Calculated properties

formula & symmetry & system & theory & remark & result \\
\hline
Pt(001) on La-ended La2SiO5(010) (X1 oxyorthosilicate structure) & - & - & r²SCAN+rVV10 & - & film–substrate separation 2.13 angstrom \\
P4/nmm PbBrF(001) on P42/ncm AuI(001) & - & - & r²SCAN+rVV10 with HSE06 band edges & - & ΔE$_{v}$ (film relative to the substrate) -2.05 eV; ΔE$_{c}$ (film relative to the substrate) -0.894 eV \\
bcc W(110)/AlInP$_{2}$(112) [zincblende (110)] interface & - & - & r²SCAN+rVV10 with HSE06 band edges & this method failed a lab check: a barrier's change between two metals on one substrate & n-type barrier height 1.22 eV; p-type barrier height 0.971 eV \\
ZnSe(111)A/TeO$_{2}$(100) heterojunction & - & - & r²SCAN+rVV10 with HSE06 band edges & - & ΔE$_{v}$ (film relative to the substrate) 1.87 eV; ΔE$_{c}$ (film relative to the substrate) 0.0908 eV \\
ML MoS$_{2}$/Y(0001) interface & - & - & r²SCAN+rVV10 with HSE06 band edges & this method failed a lab check: a barrier's change between two contacts, against spectra & n-type barrier height 0.536 eV; p-type barrier height 1.54 eV \\
Fm-3m CeO2(111) on Fm-3m CaF2(111) & - & - & r²SCAN+rVV10 with HSE06 band edges & - & ΔE$_{v}$ (film relative to the substrate) 2.48 eV; ΔE$_{c}$ (film relative to the substrate) -3.53 eV \\
Fm-3m KF(100) on R-3c Ga2O3(10-11) & - & - & r²SCAN+rVV10 & - & ideal work of separation 0.676 J/m²; shortest interatomic distance across the interface 1.90 angstrom; interface dipole barrier -1.96 eV \\
ML phosphorene/Pd(111) interface & - & - & r²SCAN+rVV10 with HSE06 band edges & the sheet didn't stay whole; this method failed a lab check: a barrier's change between two contacts, against spectra & n-type barrier height 0.489 eV; p-type barrier height 1.03 eV \\
Hf$_{2}$OsZn & Fm$\bar{3}$m & partner: sapphire(0001) & r2SCAN meta-GGA & - & interfacial work of adhesion to the α-alumina (0001) surface, computed with r2SCAN 3.32 J/m² \\
Ca-doped Cu at 700 K & - & - & r2SCAN meta-GGA & - & ΔG$_{seg}$ at grain boundaries -1.32 eV; strongest segregation energy -1.51 eV; excess volume per solute atom 14.2 Å^3 \\
orthorhombic perovskite scandium aluminate & - & - & r2SCAN meta-GGA & - & −ΔE$_{rxn}$ with solid Ni 0.00 eV per Ni atom; first-step mass gain due to Ni uptake 0.0 % \\
Ir(111) deposited on ZrRu(111) & - & - & r²SCAN+rVV10 & - & ideal work of separation 4.82 J/m²; shortest interatomic distance across the interface 2.64 angstrom; ΔΦ (film relative to the substrate) 1.54 eV \\